Calculated properties

According to PBEsol, a (110)-oriented HfTi3Pd2 surface (space group P4mm) (8.8 Å film) has a mean density of states in a window of roughly ±0.2 eV centred on EF of 1.284 states/eV per atom.
At the HISS level, a neutral Ga vacancy in CeGa2 (space group P6/mmm) (24-atom cell) (remark: doubtful: the cells may be in different spin or electronic states, so their differences needn't come from the stated change) shows a mean density of states in a window of roughly ±0.4 eV centred on EF of 0.464 states/eV per atom, a degree of spin polarisation around EF of -1.93 %, a total magnetization of the cell of 8.985 μ_B and a highest spin magnetic moment among all atomic sites of 1.025 μ_B.
At the r2SCAN level, substitutional Fe on the Cr site (site 2 of 2) in MnCr2SnO6 (space group R3) (1 in 8) shows a total magnetization of the cell of 6 μ_B and a highest spin magnetic moment among all atomic sites of 4.272 μ_B.
At the r²SCAN+SOC level, the neutral Ta vacancy in TiTaWRu (space group P4mm) (32-atom cell, from the pure elements) (remark: doubtful: it includes the strain energy of another functional's geometry) shows an E_f of 4.56 eV.
At the HISS level, a (11-20)-oriented Mg4PtSi2 surface (space group R-3m) (6.6 Å film) (remark: doubtful: it includes the strain energy of another functional's geometry) shows a surface formation energy of 0.96 J m-2.
According to HSE06, a (110)-oriented TaNbCrFe surface (space group P4mm) (4.3 Å film) (remark: doubtful: it includes the strain energy of another functional's geometry) has a surface formation energy of 2.25 J m-2.
According to PET-OMat-S (machine-learned potential), substitutional vanadium on the Ti site in Ti2Rh4Ni2B (space group I4/mmm) (1 in 8) has a substitution energy E_sub of 1.54 eV.
According to AM05, Cd2Hg3Se2TeS2 (space group Pm) (remark: doubtful: it includes the strain energy of another functional's geometry) has a ΔH_mix relative to Cd2Hg3Se2Te3 (R3m) and Cd2Hg3Se2S3 (R3m) of 15.99 meV/atom.
At the rVV10+SOC level, substitutional Ge on the Sn site in Ti3Sn (space group Pm-3m) (1 in 8) shows a mean density of states in a window of roughly ±0.4 eV centred on EF of 1.490 states/eV per atom.
According to SCAN+rVV10, a film with its surfaces parallel to the (0001) planes of Rh2In3 (about 11 Å thick) has a mean density of states in a window of roughly ±0.2 eV centred on EF of 0.516 states/eV per atom.
According to r2SCAN, Ir2ZnAl (space group Fm-3m) has a heat of formation of -0.67 eV/atom.
According to r2SCAN, the (010) surface of CrIr2Rh (space group Ama2) (9.3 Å film) has a theoretical bandgap energy of 0.00 eV.
According to PBEsol, a (100)-oriented YRhBi2 surface (space group P4/nmm) (4.5 Å film) has a work function of 4.06 eV.
At the HSE06 level, a neutral S-on-Te antisite (site 4 of 4) in a sheet of Ga6Te4SeS (60-atom cell) (remark: doubtful) shows an ionization potential of 5.82 eV.
According to r²SCAN+D4+SOC, substitutional Ga on the Al site (7-fold site) in SrZn2Al5 (space group Immm) (1 in 20) has a mean density of states in a window of roughly ±0.4 eV centred on EF of 0.247 states/eV per atom.
According to rVV10, a two-dimensional crystal of TlNbOBr4 (space group C2) (2 layers) has an electron effective mass of 0.59 m_0.